First-principles data

O interstitial near the amorphous HfO$_2$/amorphous In$_2$O$_3$ interface, host a-HfO$_2$, depth from interface 1: 3.1 Å, bonded neighbors: 3 Hf at q = 0, 3 Hf at q = -2; HISS (remark: one site in one model; a metastable level in HSE06; includes a wider rearrangement of the stack; the defect moves or rebonds away from this site; not converged with the cell's size; its depth differs with its charge; the same calculation in HSE06 missed its lab check); thermodynamic charge-state transition energy (0/-1) measured from the valence band top of amorphous In$_2$O$_3$ 2.81 eV; thermodynamic charge-state transition energy (-1/-2) measured from the valence band top of amorphous In$_2$O$_3$ 1.03 eV